We ran hybrid DFT (HSE06) on YZrIrO6 (P2_1/c, #14) and found that its maximum on-site magnetic moment is 0.80 Bohr magnetons, its saturation magnetization is 0.00 T and its energy gain of the FM state over the most stable alternative spin configuration is -27 meV per magnetic atom.
We ran DFT (r2SCAN) on K5SiN3 (P-1, #2) (remark: the magnetic order is undecided) and found that its maximum on-site magnetic moment is 0.18 Bohr magnetons, its saturation magnetization is 0.02 T and its magnitude of the spin polarisation P at the Fermi energy is 22 %.
We ran DFT (r2SCAN) on MnHfO3 (R-3, #148) and found that its maximum on-site magnetic moment is 4.17 Bohr magnetons, its saturation magnetization is 0.00 T and its energy gain of the FM state over the most stable alternative spin configuration is -18 meV per magnetic atom.
When Ta3Ni2Ga (C2/m, #12) is calculated with DFT (r2SCAN) (remark: the magnetic order is undecided), the maximum on-site magnetic moment is 0.41 Bohr magnetons, the saturation magnetization is 0.00 T, the magnitude of the spin polarisation P at the Fermi energy is 0.00 % and the energy gain of the FM state over the most stable alternative spin configuration is 0.0 meV per magnetic atom.
We ran r2SCAN+rVV10 on YBiCo2Se5 (P1, #1) and found that its maximum on-site magnetic moment is 2.27 Bohr magnetons, its saturation magnetization is 0.00 T and its energy gain of the FM state over the most stable alternative spin configuration is -146 meV per magnetic atom.
When AgCo(SeO4)2 (C2/m, #12) is calculated with r2SCAN+U, the maximum on-site magnetic moment is 2.62 Bohr magnetons, the saturation magnetization is 0.00 T and the energy gain of the FM state over the most stable alternative spin configuration is -28 meV per magnetic atom.
We ran r2SCAN+rVV10 on GeV3OS4 (P2, #3) and found that its maximum on-site magnetic moment is 1.85 Bohr magnetons, its saturation magnetization is 0.00 T, its magnitude of the spin polarisation P at the Fermi energy is 0.00 % and its energy gain of the FM state over the most stable alternative spin configuration is -120 meV per magnetic atom.
We ran r2SCAN+U+rVV10 on Ni2SnRuO6 (C2, #5) and found that its maximum on-site magnetic moment is 1.68 Bohr magnetons, its saturation magnetization is 0.00 T and its energy gain of the FM state over the most stable alternative spin configuration is -45 meV per magnetic atom.
When VSb2 (I4/mcm, #140) is calculated with DFT (r2SCAN), the maximum on-site magnetic moment is 2.14 Bohr magnetons, the saturation magnetization is 0.00 T, the magnitude of the spin polarisation P at the Fermi energy is 0.00 % and the energy gain of the FM state over the most stable alternative spin configuration is -68 meV per magnetic atom.
We ran r2SCAN+U+rVV10 on MnFe3In4O12 (P2_1/m, #11) and found that its maximum on-site magnetic moment is 3.86 Bohr magnetons, its saturation magnetization is 0.00 T and its energy gain of the FM state over the most stable alternative spin configuration is -187 meV per magnetic atom.
When MnRu3 (P6_3/mmc, #194) is calculated with DFT (r2SCAN), the maximum on-site magnetic moment is 3.27 Bohr magnetons, the saturation magnetization is 0.25 T, the magnitude of the spin polarisation P at the Fermi energy is 4 % and the energy gain of the FM state over the most stable alternative spin configuration is 167 meV per magnetic atom.
We ran DFT (r2SCAN) on CrRu2Ir (Cmcm, #63) and found that its maximum on-site magnetic moment is 2.40 Bohr magnetons, its saturation magnetization is 0.17 T, its magnitude of the spin polarisation P at the Fermi energy is 1 % and its energy gain of the FM state over the most stable alternative spin configuration is 60 meV per magnetic atom.
When AgRuTaO5 (P2_1/c, #14) is calculated with DFT (r2SCAN), the maximum on-site magnetic moment is 1.17 Bohr magnetons, the saturation magnetization is 0.00 T and the magnitude of the spin polarisation P at the Fermi energy is 0.00 %.
When Ti4Cr2InSn (P-4m2, #115) is calculated with DFT (r2SCAN), the maximum on-site magnetic moment is 3.39 Bohr magnetons, the saturation magnetization is 0.07 T and the magnitude of the spin polarisation P at the Fermi energy is 79 %.
When Al2CrTe4 (P-3m1, #164) is calculated with DFT (r2SCAN) (remark: the magnetic order is undecided), the maximum on-site magnetic moment is 3.75 Bohr magnetons, the saturation magnetization is 0.21 T, the magnitude of the spin polarisation P at the Fermi energy is 94 % and the energy gain of the FM state over the most stable alternative spin configuration is 1.1 meV per magnetic atom.
We ran DFT (r2SCAN) on Mn6MoReN8 (F-43m, #216) and found that its maximum on-site magnetic moment is 3.55 Bohr magnetons, its saturation magnetization is 0.00 T, its magnitude of the spin polarisation P at the Fermi energy is 0.00 % and its energy gain of the FM state over the most stable alternative spin configuration is -346 meV per magnetic atom.